compound  space group  system  functional  remark  result
(11-20)-oriented GaV2C surface  R3m  7.2-Å-thick slab  DFT-PBEsol  -  near-Fermi-level density of states (DOS, window half-width ≈ 0.2 eV) 0.772 states/eV per atom
(110)-oriented Zr2ScMg surface  Pmm2  5.1-Å-thick slab  DFT (LDA)  -  near-Fermi-level density of states (DOS, window half-width ≈ 0.2 eV) 1.237 states/eV per atom
TbNi2Ge2  I4/mmm  (100) surface, 4.0 Å film  hybrid DFT (HSE06)  -  near-Fermi-level density of states (DOS, window half-width ≈ 0.2 eV) 0.448 states/eV per atom; spin polarization near E_F -11.40 %; maximum spin magnetic moment on a single atom 6.035 μ_B
Rh6CoPt2  -  (100) film, about 11 Å thick (on the ordered crystal's own axes)  HISS  -  near-Fermi-level density of states (DOS, window half-width ≈ 0.2 eV) 0.331 states/eV per atom; spin polarization near E_F -1.33 %; maximum spin magnetic moment on a single atom 2.488 μ_B
(110)-oriented ZnAu2Sc surface  Fm-3m  4.6-Å-thick slab  DFT (r2SCAN)  -  near-Fermi-level density of states (DOS, window half-width ≈ 0.2 eV) 0.580 states/eV per atom
(100)-oriented Ru6Mo surface  C2/m  8.4-Å-thick slab  DFT (r2SCAN)  -  near-Fermi-level density of states (DOS, window half-width ≈ 0.2 eV) 1.052 states/eV per atom
Pu2Pt  Pnma  (010) surface, 8.2 Å film  optPBE-vdW  -  near-Fermi-level density of states (DOS, window half-width ≈ 0.2 eV) 4.544 states/eV per atom; spin polarization near E_F 84.94 %; maximum spin magnetic moment on a single atom 5.517 μ_B
Rh5In6  Immm  (001) surface, 6.8 Å film  DFT (r2SCAN)  -  near-Fermi-level density of states (DOS, window half-width ≈ 0.2 eV) 0.447 states/eV per atom
Ca5Pd4Ag  P4/mmm  (110) surface, 9.9 Å film  DFT (LDA)  -  near-Fermi-level density of states (DOS, window half-width ≈ 0.2 eV) 0.368 states/eV per atom
PtCs4O4  I4/m  -  TM  -  near-Fermi-level density of states (DOS, window half-width ≈ 0.2 eV) 1.113 states/eV per atom
RhHfSi  -  slab cut parallel to the (100) plane, thickness of about 13 Å, with substitution of the outermost Hf by Zr  DFT-PBEsol  -  near-Fermi-level density of states (DOS, window half-width ≈ 0.2 eV) 0.663 states/eV per atom
GaAuCa  -  slab cut parallel to the (100) plane, ≈8-Å-thick layer, indices in the ordered crystal's lattice basis  DFT (r2SCAN)  -  near-Fermi-level density of states (DOS, window half-width ≈ 0.2 eV) 0.587 states/eV per atom
(101)-oriented NiRu4Y5 surface  P4/mmm  9.9-Å-thick slab  r2SCAN+rVV10  -  near-Fermi-level density of states (DOS, window half-width ≈ 0.2 eV) 0.726 states/eV per atom
Pd2InSb  P21/c  (100) surface, 7.9 Å film  DFT (r2SCAN)  doubtful  near-Fermi-level density of states (DOS, window half-width ≈ 0.2 eV) 0.436 states/eV per atom
RhScAs  P-62m  -  r2SCAN+SOC  -  near-Fermi-level density of states (DOS, window half-width ≈ 0.2 eV) 0.700 states/eV per atom
Sc2Cu2Sn  Cmmm  -  r2SCAN+SOC  -  near-Fermi-level density of states (DOS, window half-width ≈ 0.2 eV) 0.726 states/eV per atom
(100)-oriented Cu2NiMn surface  I4/mmm  5.3-Å-thick slab  hybrid DFT (HSE06)  -  near-Fermi-level density of states (DOS, window half-width ≈ 0.2 eV) 0.287 states/eV per atom; spin polarization near E_F -24.06 %; maximum spin magnetic moment on a single atom 4.323 μ_B
(100)-oriented NiRuLaAs2 surface  P4/nmm  6.4-Å-thick slab  hybrid DFT (HSE06)  -  near-Fermi-level density of states (DOS, window half-width ≈ 0.2 eV) 0.438 states/eV per atom
Sc2TeSe  P-6m2  -  r2SCAN+SOC  -  near-Fermi-level density of states (DOS, window half-width ≈ 0.2 eV) 0.645 states/eV per atom; mean magnitude of the group velocity on the Fermi surface 3.040 10⁵ m/s
Mg2La8In  C2/m  (110) surface, 10.4 Å film  hybrid DFT (HSE06)  -  near-Fermi-level density of states (DOS, window half-width ≈ 0.2 eV) 1.030 states/eV per atom
BaPdAg2  R-3m  -  TM  -  near-Fermi-level density of states (DOS, window half-width ≈ 0.2 eV) 0.427 states/eV per atom; mean magnitude of the group velocity on the Fermi surface 5.972 10⁵ m/s
ZrReSe4  C2/m  sheet, 2 layers  DFT (LDA)  doubtful: the cells may differ in a second way, such as a distortion that only some of them made, so their differences needn't come from the stated change  near-Fermi-level density of states (DOS, window half-width ≈ 0.2 eV) 0.422 states/eV per atom
(101)-oriented RuCr2V3 surface  P4/mmm  11.0-Å-thick slab  hybrid DFT (HSE06)  -  near-Fermi-level density of states (DOS, window half-width ≈ 0.2 eV) 0.550 states/eV per atom
La3CoBi  I4/mcm  (100) surface, 14.9 Å film  DFT-PBEsol  -  near-Fermi-level density of states (DOS, window half-width ≈ 0.2 eV) 0.885 states/eV per atom